tetragonal magnesium cadmium zinc selenide (MgCd2ZnSe4) (I-4) | GGA-PBE | hole mass (harmonic mean over directions) 0.247 m_e
rhombohedral chromium silicon tritelluride (R-3), sheet, 2 layers | r2SCAN+rVV10 | hole mass (harmonic mean over directions) 0.260 m_e | largest spin moment on one atom 3.298 μB
tetragonal cadmium dichloride (P-4m2) | r2SCAN+rVV10 | hole mass (harmonic mean over directions) 0.985 m_e
orthorhombic cesium rubidium gold germanide (Cs3Rb3Au2Ge8) (Pmm2) | PW91 (remark: doubtful) | hole mass (harmonic mean over directions) 0.410 m_e
rhombohedral GeBiSbTe4 (R3m) | r2SCAN+rVV10 (remark: doubtful: the gap is so narrow that the bands may be inverted) | hole mass (harmonic mean over directions) 0.338 m_e
monoclinic tungsten molybdenum sulfide (WMo2S6) (Cm), sheet, 2 layers | LDA | hole mass (harmonic mean over directions) 1.080 m_e
monoclinic Ge4SOSeTe (Pm) | r²SCAN | hole mass (harmonic mean over directions) 0.426 m_e
triclinic Ag4Zn2Si2S7O (P1) | GGA-PBEsol (remark: doubtful) | hole mass (harmonic mean over directions) 1.575 m_e
orthorhombic HfZrTiGeO8 (P222) | vdW-DF-cx (remark: doubtful) | hole mass (harmonic mean over directions) 2.466 m_e
Na3AgC2O6 (P-6m2) | GGA-PBE (remark: doubtful) | hole mass (harmonic mean over directions) 2.256 m_e
Sn5S3Se7 (Cm) | PBE+D3(BJ) | hole mass (harmonic mean over directions) 0.728 m_e
monoclinic magnesium cadmium iodide (MgCdI4) (C2/m) | r2SCAN+D4 (remark: doubtful) | hole mass (harmonic mean over directions) 0.894 m_e
orthorhombic Mg2Zn2SiGeO8 (Imm2) | GGA-PBEsol | hole mass (harmonic mean over directions) 1.166 m_e | energy of mixing from MgZnSiO4 and MgZnGeO4 in the Imma structure 5.506 meV/atom
monoclinic SnGe3O8 (C2/m) | r²SCAN | hole mass (harmonic mean over directions) 1.351 m_e
rhombohedral dithallium oxide (R-3m), sheet, 4 layers | PBE+D3(BJ) (remark: doubtful) | hole mass (harmonic mean over directions) 2.758 m_e
2H-tungsten(IV) telluride (P6_3/mmc), sheet, 2 layers | rVV10 | hole mass (harmonic mean over directions) 0.421 m_e
triclinic MgZn3Ge2Si2N8 (P1) | GGA-PBEsol (remark: doubtful) | hole mass (harmonic mean over directions) 0.765 m_e
monoclinic germanium monoarsenide | LDA (remark: doubtful: the gap is so narrow that the bands may be inverted) | hole mass (harmonic mean over directions) 0.237 m_e
Sb2SeTe2 (R3m), sheet, 1 layer | r2SCAN+D4 | hole mass (harmonic mean over directions) 0.279 m_e
Mg2SnSiN4 (I-4) | GGA-PBE | hole mass (harmonic mean over directions) 1.087 m_e | shear modulus (Hill average) 77.57 GPa | Young's modulus (Hill average) 197.4 GPa | elastic constant C11 218.5 GPa | elastic constant C12 95.91 GPa
tetragonal Hf2GeSiO8 (I-4) | GGA-PBEsol (remark: doubtful) | hole mass (harmonic mean over directions) 1.408 m_e
InGa2PAs2 (I-4m2) | GGA-PBE | hole mass (harmonic mean over directions) 0.075 m_e
Cd4ZnHgSSe5 (P1) | GGA-PBE | hole mass (harmonic mean over directions) 0.150 m_e | energy of mixing from Cd4Hg2SSe5 and Cd4Zn2SSe5 in the Cm structure -1.291 meV/atom
Al2ClF5 (I4/mmm) | r²SCAN (remark: doubtful) | hole mass (harmonic mean over directions) 1.796 m_e